Simulation summary

wurtzite beryllium oxide, Asᵢ, charge +3, no free-carrier scattering, 1e20 defects/cm³, averaged over directions; HSE06 (partly with r2SCAN force constants) + T-matrix and Boltzmann transport (remark: the same calculation in r2SCAN missed its lab check on dopants that give free carriers; the defect's scattering is probably a little low); decrease in the lattice contribution to the thermal conductivity at 300 K 75 %; Δ(1/κ) at 300 K 7.7 m K/kW
β-Si3N4 [P63/m], interstitial Pt, neutral, 1e20 defects/cm³, averaged over directions; PBEsol (partly with r2SCAN force constants) + T-matrix and Boltzmann transport (remark: the same calculation in r2SCAN missed its lab check; may not be converged in the phonon mesh; the change in the bonds probably reaches beyond the atoms calculated; this method makes the pure crystal's conductivity far too high; a defect's relative effect may be much too large); decrease in the lattice contribution to the thermal conductivity at 300 K 50 %
diamond (carbon), Se(C), charge +1, 1 unpaired electron, no free-carrier scattering, 1e20 defects/cm³; PBEsol (partly with r2SCAN force constants) + T-matrix and Boltzmann transport (remark: the same calculation in r2SCAN missed its lab check on dopants that give free carriers; leaves out scattering by the defect's spin or reorientation; from a small supercell, whose images affect the defect strongly); decrease in the lattice contribution to the thermal conductivity at 300 K 86 %; Δ(1/κ) at 300 K 2.6 m K/kW
bixbyite indium oxide, La(In), C2-symmetric In site, charge +2, no free-carrier scattering, 1e20 defects/cm³; HSE06 (partly with r2SCAN force constants) + T-matrix and Boltzmann transport (remark: the same calculation in r2SCAN missed its lab check on dopants that give free carriers; the defect's scattering is probably a little low); decrease in the lattice contribution to the thermal conductivity at 300 K 34 %; Δ(1/κ) at 300 K 40 m K/kW
zinc-blende ZnSe [F-43m], vacancy on Zn's site, charge -2, no free-carrier scattering, 1e20 defects/cm³; r2SCAN + T-matrix and Boltzmann transport (remark: this method missed its lab check on dopants that give free carriers; the defect's scattering is probably a little low; a lower structure may have been missed; this charge state may not be the stable one); decrease in the lattice contribution to the thermal conductivity at 300 K 38 %; Δ(1/κ) at 300 K 34 m K/kW
monoclinic ZrO2 [P21/c], interstitial Ni, charge +2, no free-carrier scattering, 1e20 defects/cm³, averaged over directions; PBEsol (partly with r2SCAN force constants) + T-matrix and Boltzmann transport (remark: the same calculation in r2SCAN missed its lab check on dopants that give free carriers; the defect's scattering is probably a little low; the host's anharmonic force constants fit less well than usual); decrease in the lattice contribution to the thermal conductivity at 300 K 12 %; Δ(1/κ) at 300 K 13 m K/kW
ZnO (zinc oxide), Nᵢ, charge +1, 2 unpaired electrons, no free-carrier scattering, 1e20 defects/cm³, averaged over directions; r2SCAN + T-matrix and Boltzmann transport (remark: this method missed its lab check on dopants that give free carriers; the defect's scattering is probably a little low; leaves out scattering by the defect's spin or reorientation; rough, as an atom is too loosely held to be harmonic); decrease in the lattice contribution to the thermal conductivity at 300 K 26 %; Δ(1/κ) at 300 K 7.2 m K/kW
zinc-blende boron arsenide, Tiᵢ, charge +1, 3 unpaired electrons, no free-carrier scattering, 1e20 defects/cm³; HSE06 (partly with r2SCAN force constants) + T-matrix and Boltzmann transport (remark: the same calculation in r2SCAN missed its lab check on dopants that give free carriers; leaves out scattering by the defect's spin or reorientation); decrease in the lattice contribution to the thermal conductivity at 300 K 91 %; Δ(1/κ) at 300 K 6.6 m K/kW
beta-gallium oxide, Cᵢ, charge +4, no free-carrier scattering, 1e20 defects/cm³, averaged over directions; r2SCAN + T-matrix and Boltzmann transport (remark: this method missed its lab check on dopants that give free carriers; the defect's scattering is probably a little low; probably a little high, from the phonon mesh); decrease in the lattice contribution to the thermal conductivity at 300 K 49 %; Δ(1/κ) at 300 K 52 m K/kW